DFT results

r2SCAN+U predicts that Y2CoRuO6 (P21/c) has a dE_g/dP of -0.3 meV/GPa, a computed band gap volume deformation potential of 0.06 eV, a computed logarithmic volume derivative of the minimum direct bandgap of -0.10 eV, a volume scaling exponent of the magnetic moment of 0.17 and a hydrostatic bulk modulus of 179 GPa.
r2SCAN predicts that La$_3$Y$_4$ (I4/mmm, No. 139) has a B$_0$ of 32 GPa.
r2SCAN predicts that V$_5$FeRu$_4$ (P4/mmm, No. 123) has a 3d orbital population per V atom (occupied states) of 3.8, an occupied V 3d band centre relative to E$_F$ of -2.59 eV, a 3d orbital population per Fe atom (occupied states) of 6.7, an occupied Fe 3d band centre relative to E$_F$ of -2.76 eV, a 4d orbital population per Ru atom (occupied states) of 7.3 and an occupied Ru 4d band centre relative to E$_F$ of -3.57 eV.
r2SCAN predicts that Sc3GaCN (P-3m1) has a minimum scandium–carbon bond distance d$_{min}$ of 2.21 Å, a minimum scandium–nitrogen bond distance d$_{min}$ of 2.22 Å and a minimum scandium–gallium bond distance d$_{min}$ of 2.98 Å.